[B3LYP] NaAlTe2 (I4/mcm): high-frequency dielectric constant ε∞ = 5.88, minimum optical phonon frequency at q = 0 = -37 cm^-1, highest optical phonon frequency for q → 0 including the nonanalytic term = 342 cm^-1
[r2SCANh] Ag2CdO4 (I41/amd): high-frequency dielectric constant ε∞ = 5.99, minimum optical phonon frequency at q = 0 = 40 cm^-1, highest optical phonon frequency for q → 0 including the nonanalytic term = 660 cm^-1
[r2SCANh] palmierite-type Sr3V2O8: high-frequency dielectric constant ε∞ = 3.48, minimum optical phonon frequency at q = 0 = -64 cm^-1, highest optical phonon frequency for q → 0 including the nonanalytic term = 991 cm^-1
[r2SCANh] wakefieldite (YVO4): high-frequency dielectric constant ε∞ = 3.81, minimum optical phonon frequency at q = 0 = 95 cm^-1, highest optical phonon frequency for q → 0 including the nonanalytic term = 987 cm^-1
[hybrid DFT (HSE06)] rhombohedral Ca2Hf7O16 (R-3): high-frequency dielectric constant ε∞ = 3.99, minimum optical phonon frequency at q = 0 = 98 cm^-1, highest optical phonon frequency for q → 0 including the nonanalytic term = 805 cm^-1
[DFT (r2SCAN)] cubic BaSnO3 (Pm-3m): high-frequency dielectric constant ε∞ = 4.35, minimum optical phonon frequency at q = 0 = 132 cm^-1, highest optical phonon frequency for q → 0 including the nonanalytic term = 710 cm^-1 [experiment: electronic permittivity = 3.39 (cubic perovskite, single crystal, melt-grown, ellipsometry)]
[r2SCANh] anatase (TiO2): high-frequency dielectric constant ε∞ = 5.55, minimum optical phonon frequency at q = 0 = 142 cm^-1, highest optical phonon frequency for q → 0 including the nonanalytic term = 882 cm^-1 [experiment: electronic permittivity = 6.25 (anatase, single crystal, from square of refractive index)]
[hybrid DFT (HSE06)] rhombohedral SrAl2As2O7 (R32): high-frequency dielectric constant ε∞ = 2.83, minimum optical phonon frequency at q = 0 = 55 cm^-1, highest optical phonon frequency for q → 0 including the nonanalytic term = 1085 cm^-1
[r2SCANh] cubic ZrSb12O20 (I23): high-frequency dielectric constant ε∞ = 5.47, minimum optical phonon frequency at q = 0 = -83 cm^-1, highest optical phonon frequency for q → 0 including the nonanalytic term = 697 cm^-1
[r2SCANh] SrTi6O13 (P-1): high-frequency dielectric constant ε∞ = 5.20, minimum optical phonon frequency at q = 0 = 61 cm^-1, highest optical phonon frequency for q → 0 including the nonanalytic term = 884 cm^-1
[DFT (r2SCAN)] cubic Zr3SnO8 (P-43m): high-frequency dielectric constant ε∞ = 5.00, minimum optical phonon frequency at q = 0 = 116 cm^-1, highest optical phonon frequency for q → 0 including the nonanalytic term = 728 cm^-1, mean infrared-active phonon frequency = 155 cm^-1
[r2SCANh] CuAlSnSe4 (I-4): high-frequency dielectric constant ε∞ = 7.29, minimum optical phonon frequency at q = 0 = 69 cm^-1, highest optical phonon frequency for q → 0 including the nonanalytic term = 379 cm^-1
[PBE0] orthorhombic NaTaO3 (Pnma): high-frequency dielectric constant ε∞ = 4.35, minimum optical phonon frequency at q = 0 = 55 cm^-1, highest optical phonon frequency for q → 0 including the nonanalytic term = 967 cm^-1
[r2SCANh] tetragonal MgZnSi2P4 (I-4): high-frequency dielectric constant ε∞ = 8.17, minimum optical phonon frequency at q = 0 = 116 cm^-1, highest optical phonon frequency for q → 0 including the nonanalytic term = 522 cm^-1
[r2SCANh] hexagonal SrErAl3SiO3N4 (P6_3mc): high-frequency dielectric constant ε∞ = 3.88, minimum optical phonon frequency at q = 0 = -112 cm^-1, highest optical phonon frequency for q → 0 including the nonanalytic term = 973 cm^-1
[DFT (r2SCAN)] CaAl2O4 (P21/m): high-frequency dielectric constant ε∞ = 3.08, minimum optical phonon frequency at q = 0 = 157 cm^-1, highest optical phonon frequency for q → 0 including the nonanalytic term = 843 cm^-1